First-principles data

Within r²SCAN linear response, mean field, cubic perovskite TlMnCl3 (Pm-3m) (transition: Néel) is found to have a mean-field Néel temperature T_N from linear-response theory of 203 K.